First-principles data

hydroxylated wurtzite ZnO(10-10), with 3.0 terminal OH, 3.0 bridging OH and 3.0 H2O per nm², reaction O-H* + SiCl4 → O-SiCl3* + HCl (first ligand exchange), 1.34 nm² cell by ωB97M-V//r2SCAN+rVV10 (remark: r2SCAN+rVV10 missed its lab check on barriers; a barrierless path may exist; a higher saddle may lie on the way; a lower path may exist; the saddle covers only part of the step) → forward barrier from an intermediate state 1.96 eV, ETS − E(separated reactants) 0.35 eV, reverse activation barrier with an intermediate as starting state 1.46 eV
reconstructed variant of F-bearing amorphous SiO2, one impact of a neutral 50 eV Ar atom, incident along the surface normal, aim point 0.1 Å from the topmost Si, trajectory 0.89 Å from F (0.8 Å above the top) and 0.10 Å from Si (0.4 Å below the top), T = 0 K by r2SCAN molecular dynamics (remark: not checked against measurements; one trajectory, not a mean; a learned potential made the glass) → KE of reflected Ar 5.66 eV, percentage of initial kinetic energy retained by the reflected argon 11.3 %, angle between the outgoing direction of the reflected Ar and the surface normal 69 °, Ar scattering angle on reflection (0 = undeflected) 111 °
bare Al(111), C atom (in CH2; bonded to 2 H, and to 2 Al of the surface) of the adsorbed product of the step Me* → CH2* + H* (earlier: Me is adsorbed alone), coverage 0.91 per nm² by r2SCAN ΔSCF on r2SCAN+rVV10 geometries (remark: not checked against measurements; the product may have lower forms) → C 1s BE shift from C with 4 bonded H neighbors in CH4 vapor (WF of the adsorbate-free surface added) -4.31 eV, initial-state C 1s binding energy shift (vs. C bound to 4 H in gaseous CH4, work function of the adsorbate-free surface added) 0.16 eV, final-state (FS) term of the C 1s CLS (ref. C bound to 4 H in CH4 gas, adsorbate-free surface WF added) -4.47 eV
*N2H4 → *NH2NH + *H on Mo(321) predosed with chlorine to 7.2 atoms nm⁻², cell cross-section 1.11 nm^2 by optB88-vdW//rev-vdW-DF2 (remark: not checked against measurements) → ΔE_rxn (species adsorbed separately) -0.45 eV